Computed values

With CCSD(T)//ωB97X-D3(BJ), we obtain for the gas-phase ion-pair formation e⁻ + NMe2Pr → CH3NCH2CH2CH3⁺ (rearranged) + CH3⁻ + e⁻ (parent molecule: N,N-dimethylpropylamine) (remark: not checked against measurements) a thermodynamic threshold (T = 0 K) of 8.33 eV.

Calculations on the dissociative attachment process e + GeCl(NH₂)₃ → Cl + Ge(NH₂)₃⁻ in the gas phase with CCSD(T)//ωB97X-D3(BJ) (remark: not checked against measurements) yield a thermodynamic threshold (T = 0 K) of 2.73 eV.

With B2GP-PLYP-D3(BJ)//ωB97X-D3(BJ), we obtain for the dissociative attachment process e + SeO₂Cl → O + SeOCl⁻ in the gas phase (remark: not checked against measurements; a ground state's spin is unsure) a thermodynamic threshold (T = 0 K) of 0.17 eV.

With PBE0-D3(BJ)//ωB97X-D3(BJ), we obtain for the gas-phase ion-pair formation e⁻ + La(iPrCp) → La⁺ + iPrCp⁻ + e⁻ (remark: not checked against measurements; a ground state's spin is unsure; an atom's spin-orbit lowering may be too small) a thermodynamic threshold (T = 0 K) of 7.88 eV.

Calculations on the gas-phase dissociative ionization e⁻ + TaCl4(NEtMe) → TaCl4 + NEtMe⁺ (rearranged) + 2 e⁻ with PBE0-D3(BJ)//ωB97X-D3(BJ) (remark: not checked against measurements) yield a thermodynamic threshold (T = 0 K) of 8.46 eV.

With B2GP-PLYP-D3(BJ)//ωB97X-D3(BJ), we obtain for the gas-phase ion-pair formation e⁻ + Zr(SMe)4 → Zr(SMe)3⁺ (rearranged) + SMe⁻ + e⁻ (remark: not checked against measurements) a thermodynamic threshold (T = 0 K) of 8.28 eV.

With ωB97M-V//ωB97X-D3(BJ), we obtain for the gas-phase ion-pair formation e⁻ + IrOCl2 → IrOCl⁺ + Cl⁻ + e⁻ (remark: not checked against measurements) a thermodynamic threshold (T = 0 K) of 9.47 eV.

Calculations on the gas-phase dissociative electron attachment e⁻ + GeBr2I2 → GeBr2I + I⁻ with PBE0-D3(BJ)//ωB97X-D3(BJ) (remark: not checked against measurements) yield a thermodynamic threshold (T = 0 K) of -0.61 eV.

Calculations on the gas-phase ion-pair formation e⁻ + dmamp → (CH3)2NCH2C(O)CH3⁺ + CH3⁻ + e⁻ (parent molecule: 1-dimethylamino-2-methyl-2-propoxyl radical) with r²SCAN-D4//ωB97X-D3(BJ) (remark: not checked against measurements) yield a thermodynamic threshold (T = 0 K) of 7.72 eV.

Calculations on the gas-phase dissociative ionization e⁻ + GeMe3(tBu) → GeMe3 + tBu⁺ + 2 e⁻ with B2GP-PLYP-D3(BJ)//ωB97X-D3(BJ) (remark: not checked against measurements) yield a thermodynamic threshold (T = 0 K) of 9.82 eV.

Calculations on the dissociative (e,2e) ionization of gas-phase In(CF₃) to In⁺ and neutral CF₃ with ωB97M-V//ωB97X-D3(BJ) (remark: not checked against measurements) yield a thermodynamic threshold (T = 0 K) of 8.27 eV.

Calculations on the gas-phase dissociative ionization e⁻ + SiMe(OEt)3 → SiMe(OEt)2 + OEt⁺ (rearranged) + 2 e⁻ with PBE0-D3(BJ)//ωB97X-D3(BJ) (remark: not checked against measurements) yield a thermodynamic threshold (T = 0 K) of 11.31 eV.